DFT results

Crystal & Space group & Method & Mixing energy relative to Ag₂CdGeSe₂Te₂ and Cu₂CdGeSe₂Te₂ in the C2 structure [meV/atom] \\
\hline
CuAg₃Cd₂Ge₂Se₄Te₄ & P1, No. 1 & HSE06 & 4.214 \\